Calculated properties

## K3CuSb2 [P21/c]
DFT-r2SCAN results
formation energy from the elements: -0.4 eV per atom

## MgO [Fm-3m]
r²SCAN+rVV10 results
formation energy from the elements: -3.0 eV per atom
observed: formation enthalpy = -601.6 kJ/mol

## Fe18Al20Ge [P2/m]
DFT-r2SCAN results
formation energy from the elements: -0.2 eV per atom

## PIO4 [I-4]
DFT-r2SCAN results
formation energy from the elements: -1.3 eV per atom

## Bi2HgSe4 [R-3m]
r²SCAN+rVV10 results
formation energy from the elements: -0.4 eV per atom

## CdGa2Te4 [P-42_1m]
DFT-r2SCAN results
formation energy from the elements: -0.4 eV per atom

## SrMo2SnAs6 [P-1]
DFT-r2SCAN results
formation energy from the elements: -0.4 eV per atom

## Sr6CaTa4V2O21 [C2]
DFT-r2SCAN results
formation energy from the elements: -3.2 eV per atom

## CuAl2SbO6 [P-1]
r²SCAN+rVV10 results
formation energy from the elements: -2.3 eV per atom

## Y2CoTi2N5 [C2/m]
DFT-r2SCAN results
formation energy from the elements: -1.5 eV per atom

## GaMoO2 [P-1]
DFT-r2SCAN results
formation energy from the elements: -1.6 eV per atom

## PbSn3S4 [R3], without spin polarization
r²SCAN+rVV10 results
formation energy from the elements: -0.5 eV per atom